Simulation summary

When thallium bismuth scandium selenide (Tl3BiSc2Se6) (space group C2/m) is calculated with r²SCAN+rVV10, the d_NN(Sc–Se) is 2.73 angstrom, the d_NN(Bi–Se) is 2.90 angstrom and the d_NN(Tl–Se) is 3.17 angstrom.
We ran r²SCAN on Y2MgZr3N6 (space group C2/m) and found that its d_NN(Zr–N) is 2.21 angstrom, its d_NN(Mg–N) is 2.34 angstrom and its d_NN(Y–N) is 2.36 angstrom.
When calcium nickel rhodium antimonide (Ca2NiRh3Sb4) (space group P-4m2) is calculated with r²SCAN, the d_NN(Ni–Sb) is 2.59 angstrom, the d_NN(Rh–Sb) is 2.59 angstrom and the d_NN(Ca–Ni) is 3.37 angstrom.
We ran r²SCAN+rVV10 on Sr6TeSe2S3 (space group C2/m) and found that its d_NN(Sr–S) is 2.99 angstrom, its d_NN(Sr–Se) is 3.11 angstrom and its d_NN(Sr–Te) is 3.21 angstrom.
When TaMoRuPt (space group Pmmm) is calculated with r²SCAN, the d_NN(Mo–Ru) is 2.77 angstrom and the d_NN(Ta–Pt) is 2.77 angstrom.
When titanium tungsten arsenide (TiWAs4) (space group Cm) is calculated with r²SCAN, the As–As nearest-neighbor distance is 2.44 angstrom, the d_NN(W–As) is 2.60 angstrom and the d_NN(Ti–As) is 2.63 angstrom.
We ran r²SCAN+rVV10 on C22H18O6 (space group C2) and found that its d_NN(C–H) is 1.08 angstrom, its d_NN(C–O) is 1.22 angstrom and its C–C nearest-neighbor distance is 1.34 angstrom.
We ran r²SCAN on Sr2AgIn intermetallic (space group P21/m) and found that its d_NN(Ag–In) is 2.85 angstrom and its d_NN(Sr–Ag) is 3.31 angstrom.